When intermetallic NbMoRuNi [F-43m, No. 216] is calculated with PET-OMat-S (machine-learned potential), the volume per atom is 14.7 A^3/atom.
When intermetallic CaAu4In2 [I4/mmm, No. 139] (-2% biaxial strain in the (100) plane) is calculated with PET-OMat-S (machine-learned potential), the volume per atom is 21.0 A^3/atom.